crystal; symmetry; theory; result
Ca2MnIr3; R-3m; r2SCAN; V/N 17.8 Å3/atom
RbCu4Se3; P4/mmm; r2SCAN+rVV10; formation energy -0.45 eV per atom